Task: estimate the PBEsol result for ordered Hf0.5Ti0.5Nb4 (Cmmm, #65) ((010) in-plane biaxial strain of +4.5%).
Answer: electronic DOS in a window of about ±0.2 eV centered on the Fermi energy 1.427 states/eV per atom, strain energy E_s 21.63 meV per atom and average in-plane stress (tensile positive) 4.764 GPa

Q: What does r2SCAN give for ordered Sn0.2Ge0.8 (Imma, #74)?
A: The electronic DOS in a window of about ±0.2 eV centered on the Fermi energy is 0.028 states/eV per atom.

Task: estimate the HSE06 result for Ag2CuMg (I4/mmm, #139) ((110) in-plane biaxial strain of +1.2%).
Answer: electronic DOS in a window of about ±0.2 eV centered on the Fermi energy 0.250 states/eV per atom, mean carrier speed at the Fermi energy 14.58 10⁵ m/s, strain energy E_s 2.319 meV per atom and average in-plane stress (tensile positive) 1.762 GPa

Task: estimate the LDA result for Al2LaPt2Zn (P-3m1, #164).
Answer: electronic DOS in a window of about ±0.2 eV centered on the Fermi energy 0.496 states/eV per atom

Q: What does HSE06 give for AlZn3 (C2/m, #12) ((010) in-plane biaxial strain of +2%)?
A: The electronic DOS in a window of about ±0.2 eV centered on the Fermi energy is 0.280 states/eV per atom.

Q: What does LDA give for ordered Hf0.5Ti0.5Ru (Fm-3m, #225) ((001) in-plane biaxial strain of -1.2%)?
A: The electronic DOS in a window of about ±0.2 eV centered on the Fermi energy is 0.232 states/eV per atom and the mean carrier speed at the Fermi energy is 4.409 10⁵ m/s.

Q: What does PBEsol give for TiV2RuN2 (Imm2)?
A: The electronic DOS in a window of about ±0.2 eV centered on the Fermi energy is 0.642 states/eV per atom, the modulus of rigidity (Hill average) is 116.2 GPa, the Hill-averaged Young's modulus is 299.4 GPa, the Drude plasma energy ħω_p averaged over directions is 2.032 eV, the direction-averaged ρλ is 26.49 10⁻¹⁶ Ω m² and the ν_VRH is 0.288.

Task: estimate the OFR2 result for HfNb3 (P4/mmm, #123).
Answer: electronic DOS in a window of about ±0.2 eV centered on the Fermi energy 1.662 states/eV per atom and mean carrier speed at the Fermi energy 4.270 10⁵ m/s

Q: What does HSE06 give for Ge3Sn (R-3m)?
A: The electronic DOS in a window of about ±0.2 eV centered on the Fermi energy is 0.024 states/eV per atom.

Q: What does SG4 give for SrAl (Cmcm)?
A: The electronic DOS in a window of about ±0.2 eV centered on the Fermi energy is 0.912 states/eV per atom and the mean carrier speed at the Fermi energy is 3.125 10⁵ m/s.

Task: estimate the r2SCAN result for Al3Co2Ni (P4/mmm, #123).
Answer: electronic DOS in a window of about ±0.2 eV centered on the Fermi energy 0.559 states/eV per atom

Task: estimate the LDA result for Au2Ba (P6/mmm, #191).
Answer: electronic DOS in a window of about ±0.2 eV centered on the Fermi energy 0.358 states/eV per atom

Q: What does HSE12s give for V4C3 (C2/m)?
A: The electronic DOS in a window of about ±0.2 eV centered on the Fermi energy is 0.443 states/eV per atom.

Q: What does vdW-DF-cx give for CaCdSn (P63mc) (on the lattice of SrCdSn)?
A: The electronic DOS in a window of about ±0.2 eV centered on the Fermi energy is 0.136 states/eV per atom.

Q: What does HSE06 give for CSi3 (Cmcm, #63)?
A: The electronic DOS in a window of about ±0.2 eV centered on the Fermi energy is 0.037 states/eV per atom.

Task: estimate the LDA (VWN) result for PbPtS3Te (P3m1, #156).
Answer: electronic DOS in a window of about ±0.2 eV centered on the Fermi energy 0.371 states/eV per atom